Simulation summary

The reaction O-AlEt2* + H2O → O-AlEt(OH)* + C2H6 (co-reactant's ligand exchange; following O-H* + AlEt3 → O-AlEt2* + C2H6; the grafted Al is bonded to two O of the surface) on (001) surface of monoclinic HfO<sub>2</sub>, hydroxylated with 7.6 bridging OH per nm² (1.06 nm² cell) was studied in r2SCAN+rVV10 (remark: charges from the smooth valence density), where its atoms-in-molecules (Bader) charge on the reacting aluminum in the activated complex equals 2.38 e, its atoms-in-molecules (Bader) charge on the reacting carbon in the activated complex equals -0.54 e, its atoms-in-molecules (Bader) charge on the reacting oxygen in the activated complex equals -1.31 e and its atoms-in-molecules (Bader) charge on the reacting hydrogen in the activated complex equals 0.37 e.

Within r2SCAN+rVV10, the ligand transfer F* + BCl3 → Cl* + BFCl2, which hands Cl to a top Al atom (originally bonded to 2 O and 2 F) on fluorinated α-Al<sub>2</sub>O<sub>3</sub> (0001) surface with an F coverage of 10.2 nm⁻² (1.37 nm² cell) (remark: the starting site has a lower form) is found to have a Bader charge of the reacting Al atom in the activated complex of 2.58 e, a Bader charge of the reacting F atom in the activated complex of -0.90 e, a Bader charge of the reacting B atom in the activated complex of 2.21 e and a Bader charge of the reacting Cl atom in the activated complex of -0.73 e.

The reaction AlMe3 → AlMe2* + Me* (dissociative adsorption) on uncovered Nb(110) surface (1.23 nm² cell) was studied in r2SCAN+rVV10, where its net charge of the reacting Al atom from Bader analysis of the transition state equals 1.25 e and its net charge of the reacting C atom from Bader analysis of the transition state equals -0.74 e.